First-principles data

Calculations on the band of the antisymmetric N-C stretch of CH2 bonded to C and N (mixed with the rock of CH3 bonded to C; 3 modes per cell) at the reacting site after the step O-H* + Hf(NEt2)4 → O-Hf(NEt2)3* + HNEt2 on hydroxylated α-cristobalite SiO$_{2}$(101) (single silanols, 4.9 OH/nm²) (1.6 nm² surface cell) with rev-vdW-DF2 (remark: the product may have lower forms) yield an average bond length for the stretching mode of 1.468 Å. Calculations on the band of the antisymmetric Ru-C stretch of CH bonded to two C and two Ru (mixed with the antisymmetric Ru-C stretch of CH bonded to two C and Ru; one mode per cell) at the reacting site after the step RuCp2 → C10H9Ru* + H* (RuCp2 dissociates at a C-H bond of a ring) on Ru(0001) (clean) (1.0 nm² surface cell) with r2SCAN+rVV10 (remark: the product may have lower forms) yield an average bond length for the stretching mode of 2.185 Å, a Cartesian interatomic force constant along the bond of 6.2 eV/Å² and an assigned motion's contribution to the vibrational band of 38 %. Calculations on the band of the Si-O stretch of O bonded to Hf and Si (mixed with the Hf-O stretch of O bonded to Hf and Si; one mode per cell) at the reacting site after the step O-H* + HfCl4 → O-HfCl3* + HCl on β-Si$_{3}$N$_{4}$(0001) surface terminated with 6.0 OH and 6.0 NH per nm² (1.5 nm² surface cell) with rev-vdW-DF2 (remark: the product may have lower forms) yield an average bond length for the stretching mode of 1.650 Å. Calculations on the band of the antisymmetric Ge-H stretch of GeH3 bonded to Si (4 modes per cell) at the reacting site after the step Ge2H6(g) → GeH3* + GeH3* (at two neighbouring top atoms (bare Si and bare Si)) on otherwise H-covered Si(111) (1.2 nm² cell) with r2SCAN+rVV10 (remark: the product may have lower forms) yield an average bond length for the stretching mode of 1.530 Å and a Cartesian interatomic force constant along the bond of 15.6 eV/Å².